WC gives NaLi2AuI4 [No. 121] a CBM effective mass of 0.34 m_e.
DFT (PBEsol) gives IrIn6 [No. 123] (biaxially strained by -3% in the (001) plane, cell otherwise fixed) (remark: without LO-TO splitting) a top zone-centre optical mode of 181 cm-1.
r2SCAN meta-GGA gives WMoSn [No. 139] (at a pressure of 1.5 GPa) a volumetric strain of -0.842 %.
r2SCAN meta-GGA predicts that delta-TiCu [P4/mmm] (remark: doubtful: the cells may be in different spin or electronic states, so their differences needn't come from the stated change) has a density of electronic states g(E) within roughly 0.4 eV on either side of the Fermi level of 1.136 states/eV per atom.